Computed values

compound & space group & system & theory & remark & result \\
\hline
Ta3Mo5 & I4/mmm & - & DFT-r2SCAN & - & a-axis lattice constant 4.526 angstrom; cell length c 12.80 angstrom; D_calc 12.95 g/cm³; ⟨dNN⟩ 2.764 angstrom; shortest interatomic contact 2.760 angstrom \\
CrCdTlCl6 & P312 & - & DFT-r2SCAN & - & electron effective mass 1.70 m₀ \\
Mo4VTi7Zr4 & I4/mmm & middle dopant–dopant configuration & HISS & - & electronic density of states near the Fermi level (within about 0.4 eV) 0.973 states/eV per atom \\
CaRhGeSi2 & I4mm & (100) surface, 4.2 Å film & WC & - & calculated Eg 0.00 eV \\
Ga3Zn4Ba2Ge & C222 & neutral Ga-on-Zn antisite defect (Ga(Zn)) (site 1 of 3), relative to the pure elements, supercell of 30 atoms & PET-MAD-S 1.6 (machine-learned potential) & - & formation enthalpy -0.42 eV \\
GaIn4P4Sb (100) & Imm2 & 8.4-Å-thick slab & HSE12s+SOC & doubtful: it includes the strain energy of another functional's geometry & surface formation energy 0.60 J/m2 \\
AuYSi & P6_3mc & - & DFT (LDA) & doubtful: it includes the strain energy of another functional's geometry & formation energy from the elements -0.90 eV/atom \\
In2La6O & Fm-3m & neutral vacancy on the In sublattice (V(In)), relative to the pure elements, supercell of 36 atoms & DFT-r2SCAN & - & formation enthalpy 3.48 eV \\